Computed values

bare amorphous InGaZnO4, surface Ga atom (bonded to 3 O, and to N of the adsorbate; 1.8 Å below the adsorbate-free surface's top heavy atom; one of 2 alike) beside the adsorbed product of the step Ta(NMe2)5 → Ta(NMe2)4* + NMe2*, coverage 0.86 per nm² / PBEsol ΔSCF on r2SCAN+rVV10 geometries (remark: its lab check passed, but had no case like this; one small patch, and a learned potential made the glass; its calibration, in a metal, may not carry over; the product may have lower forms) / core-level Ga 2p3/2 binding energy (from the vacuum level of the adsorbate-free surface, calibrated to one measured line) 1122.57 eV